Within DFT-PBEsol, rock-salt VN (space group Fm-3m) is found to have a density of states within about 0.4 eV of the Fermi energy of 0.830 states/eV per atom and a highest Γ-point phonon frequency of the simulation cell of 532.1 1/cm. Within DFT-PBEsol, Y5AlSb6 (space group R3) is found to have a density of states within about 0.4 eV of the Fermi energy of 0.217 states/eV per atom. Within MGGAC, ordered Rh2Al0.5Ga0.5Si2 (space group C2/m) is found to have a density of states within about 0.4 eV of the Fermi energy of 0.238 states/eV per atom. Within SCAN, SrMgPdSi2 (space group F222) is found to have a density of states within about 0.4 eV of the Fermi energy of 0.331 states/eV per atom. Within AM05, RuRh5 (space group P2/m) is found to have a density of states within about 0.4 eV of the Fermi energy of 1.232 states/eV per atom. Within DFT-r2SCAN, LaPd3Au2 (space group P6/mmm) is found to have a density of states within about 0.4 eV of the Fermi energy of 0.399 states/eV per atom and a highest Γ-point phonon frequency of the simulation cell of 234.2 1/cm. Within DFT-PBEsol, Zr8LiPdAg2 (space group I4/mmm) (+3% shear strain between [100] and [001]) is found to have a density of states within about 0.4 eV of the Fermi energy of 0.750 states/eV per atom, an E_strain of 3.605 meV per atom and a σ_shear of 1.921 GPa. ordered BaRhSi1.5Ge1.5 (space group C2) was studied in DFT-r2SCAN, where its density of states within about 0.4 eV of the Fermi energy equals 0.406 states/eV per atom, its highest Γ-point phonon frequency of the simulation cell equals 328.9 1/cm and its ΔE_mix vs. I4mm BaRhGe3 and I4mm BaRhSi3 equals -4.902 meV per atom.